compound & functional & remark & log10 of an upper bound on the high-pressure rate constant in s⁻¹ (200 °C) & log10 of an upper bound on the high-pressure rate constant in s⁻¹ (300 °C) & log10 of an upper bound on the high-pressure rate constant in s⁻¹ (400 °C) \\
\hline
gas-phase reaction Ga(NH2) → Ga + NH2 & a collision-limit estimate on ωB97M(2)//PBE0-D3(BJ) & not checked against measurements & -24.4 & -17.4 & -12.4 \\